Calculated properties

Q: What does rev-vdW-DF2 give for solid Cu(C5H2F7N2)2 (C5H2F7N2 has SMILES N=C(C(F)=C([NH-])C(F)(F)F)C(F)(F)F) (molecular crystal, space group P-1, 4 formula units per primitive cell) (remark: this method missed its lab check on differences between like compounds; this functional's sublimation energies depend on the pseudopotentials)?
A: The heat of sublimation at 298 K is 113.4 kJ/mol.